DFT (PBEsol) predicts that Ge-doped rutile TiO₂ (1 Ge replacing Ti in 8 formula units) ((001) film at -2% biaxial strain, space group C2/m, the ideal rutile cell's axes a ≤ b, single domain at 0 K and fixed strain) (remark: the same calculation in r2SCAN+rVV10 missed its lab check; undoped rutile TiO2 comes out much too soft) has an average static permittivity ⟨εs⟩ of 132, an out-of-plane static κ of 162, a static dielectric constant along a of 118, a static relative permittivity along the b axis of 118 and a static permittivity εc of 162. DFT (PBEsol) predicts that rutile-type TiO₂ with 3 Ga and 3 Ta substituted on the Ti sublattice per 8-formula-unit cell (one quasi-random cell, stress-free, space group Imm2, the ideal rutile cell's axes a ≤ b, single domain at 0 K and fixed strain) (remark: the same calculation in r2SCAN+rVV10 missed its lab check; a very soft mode makes the permittivity uncertain along one axis; the cell is polar, so this may be a frozen ferroelectric's response; its symmetry isn't settled; undoped rutile TiO2 comes out much too soft) has an average static permittivity ⟨εs⟩ of 72.6, a static dielectric constant along a of 92.4, a static relative permittivity along the b axis of 92.4 and a static permittivity εc of 33.0. DFT (LDA) predicts that anatase-type TiO₂ containing 2 oxygen vacancies and 2 Ti-site Pb for every 8 formula units (lowest arrangement found, stress-free, space group P-1, the ideal anatase cell's axes a ≤ b, single domain at 0 K and fixed strain) (remark: the same calculation in r2SCAN+rVV10 missed its lab check; the anatase cell is probably only metastable) has an average static permittivity ⟨εs⟩ of 18.2, a static dielectric constant along a of 17.6, a static relative permittivity along the b axis of 15.8 and a static permittivity εc of 21.2. hybrid DFT (HSE06) gives polar orthorhombic (Pca21) ZrO2 with Ba on 9.38% of the cation sites and compensating vacancies on 4.69% of the O sites (stress-free, one quasi-random Zr29Ba3O61 cell) (remark: the polar phase is strongly distorted) an average clamped static dielectric constant of 28.0, a clamped static relative permittivity along a (long axis) of 25.6, a clamped static relative permittivity along b of 28.0 and a static k value along the polar c axis at fixed strain of 30.5. r²SCAN+rVV10 predicts that the monoclinic P21/c phase of ZrO₂ with 6.25% uncompensated vacancies on the O sublattice (stress-free, Zr32O60 cell) (remark: not checked against measurements) has an average clamped static dielectric constant of 20.5, a direction-averaged optical permittivity of 6.24, a lowest principal static dielectric constant at constant strain of 16.6, an intermediate principal static dielectric constant at constant strain of 21.6 and a largest principal static dielectric constant at fixed strain of 23.1. DFT (PBEsol) gives SrTiO₃ perovskite (1 Mg_Ti + 1 O vacancy per 4 f.u.) (lowest arrangement found, stress-free, space group Pm, pseudocubic axes a ≤ b ≤ c, single domain at 0 K and fixed strain) (remark: the same calculation in r2SCAN+rVV10 missed its lab check; a very soft mode makes the permittivity uncertain along one axis; the cell is polar, so this may be a frozen ferroelectric's response; omits the quantum motion that keeps real SrTiO3 non-polar) an average static permittivity ⟨εs⟩ of 141, a static dielectric constant along a of 78.6, a static relative permittivity along the b axis of 122 and a static permittivity εc of 224. DFT (LDA) gives P42/nmc-phase Hf₀.₅Zr₀.₅O₂ whose cation sites are 6.25% Sc and whose anion sites are 3.12% F (stress-free, one quasi-random Hf15Zr15Sc2O62F2 cell) (remark: the same calculation in r2SCAN+rVV10 missed its lab check; the cell is held, and may deform if free) an average clamped static dielectric constant of 47.3, a lowest principal static dielectric constant at constant strain of 19.5, an intermediate principal static dielectric constant at constant strain of 56.4 and a largest principal static dielectric constant at fixed strain of 65.9. r²SCAN+rVV10 gives monoclinic (P21/c) Hf0.5Zr0.5O2 with Ce on 6.25% of the cation sites (clamped to the polar phase's (001) plane at -2% biaxial strain, in its own lowest orientation, one quasi-random Hf15Zr15Ce2O64 cell) (remark: not checked against measurements) an average clamped static dielectric constant of 18.5, an out-of-plane static dielectric constant (constant strain, long axis parallel to the film normal, twofold axis perpendicular to it) of 16.1, a direction-averaged optical permittivity of 4.89, a lowest principal static dielectric constant at constant strain of 15.8, an intermediate principal static dielectric constant at constant strain of 19.3 and a largest principal static dielectric constant at fixed strain of 20.5. DFT (PBEsol) gives polar orthorhombic (Pca21) Hf0.5Zr0.5O2 with La on 6.25% of the cation sites and compensating vacancies on 1.56% of the O sites ((111) film at +3% biaxial strain, one quasi-random Hf15Zr15La2O63 cell) (remark: not checked against measurements) an average clamped static dielectric constant of 35.4, an εzz^S (static, z along the film normal) of 34.7, a direction-averaged optical permittivity of 5.25, a clamped static relative permittivity along a (long axis) of 24.4, a clamped static relative permittivity along b of 34.9 and a static k value along the polar c axis at fixed strain of 47.0. DFT (PBEsol) gives rutile TiO₂ with 2 Sc_Ti and 1 V_O per 8-f.u. cell (lowest arrangement found, (101) film clamped to the lattice of RuO2, space group P1, the ideal rutile cell's axes, single domain at 0 K and fixed strain) (remark: the same calculation in r2SCAN+rVV10 missed its lab check; undoped rutile TiO2 comes out much too soft) an average static permittivity ⟨εs⟩ of 38.2, an out-of-plane static κ of 45.1, a static dielectric constant along a of 37.3, a static relative permittivity along the b axis of 34.8 and a static permittivity εc of 42.4. DFT (PBEsol) predicts that polar orthorhombic (Pca21) HfO2 with W on 12.5% of the cation sites and compensating vacancies on 6.25% of the cation sites (stress-free, one quasi-random Hf26W4O64 cell) has an average clamped static dielectric constant of 25.8, a clamped static relative permittivity along a (long axis) of 21.7, a clamped static relative permittivity along b of 28.0 and a static k value along the polar c axis at fixed strain of 27.8. r²SCAN+rVV10 predicts that Hf₀.₅Zr₀.₅O₂ (polar orthorhombic Pca2₁) doped with Zn on 3.12% of the cation sublattice and charge-balanced by vacancies on 1.56% of O sites ((111) film at 0% biaxial strain, one quasi-random Zr16Hf15ZnO63 cell) (remark: not checked against measurements) has an average clamped static dielectric constant of 23.1, an εzz^S (static, z along the film normal) of 23.2, a direction-averaged optical permittivity of 4.86, a clamped static relative permittivity along a (long axis) of 19.9, a clamped static relative permittivity along b of 24.5 and a static k value along the polar c axis at fixed strain of 24.9. DFT (LDA) gives tetragonal (P42/nmc) ZrO2 (clamped to the polar phase's (001) plane at -1% biaxial strain, in its own lowest orientation) (remark: the same calculation in r2SCAN+rVV10 missed its lab check) an average clamped static dielectric constant of 39.2, a static εzz at fixed strain, z along the film normal and the fourfold axis normal to z of 50.9, a lowest principal static dielectric constant at constant strain of 19.8, an intermediate principal static dielectric constant at constant strain of 47.1 and a largest principal static dielectric constant at fixed strain of 50.9. DFT (LDA) predicts that tetragonal (P42/nmc) ZrO2 with Ge on 6.25% of the cation sites (clamped to the polar phase's (001) plane at -2% biaxial strain, in its own lowest orientation, one quasi-random Zr30Ge2O64 cell) (remark: the same calculation in r2SCAN+rVV10 missed its lab check) has an average clamped static dielectric constant of 31.8, a static εzz at fixed strain, z along the film normal and the fourfold axis normal to z of 35.7, a lowest principal static dielectric constant at constant strain of 22.4, an intermediate principal static dielectric constant at constant strain of 35.7 and a largest principal static dielectric constant at fixed strain of 37.2. DFT (PBEsol) gives the perovskite modification of BaSnO₃ ((001) film at +3% biaxial strain, space group Fmmm, pseudocubic axes a ≤ b, single domain at 0 K and fixed strain) (remark: not checked against measurements; its symmetry isn't settled; the gap is narrow, which makes responses unsure) an average static permittivity ⟨εs⟩ of 25.3, an out-of-plane static κ of 19.4, a static dielectric constant along a of 27.4, a static relative permittivity along the b axis of 29.1 and a static permittivity εc of 19.4. r²SCAN+rVV10 with PBEsol's Born charges and ε∞ predicts that TiO₂ (anatase, 8 f.u.) with V on 2 of the Ti sites and N on 2 of the O sites (lowest arrangement found, stress-free, space group P21, the ideal anatase cell's axes a ≤ b, single domain at 0 K and fixed strain) (remark: this method missed its lab check; the cell is polar, so this may be a frozen ferroelectric's response) has an average static permittivity ⟨εs⟩ of 40.5, a static dielectric constant along a of 45.6, a static relative permittivity along the b axis of 45.6 and a static permittivity εc of 30.2.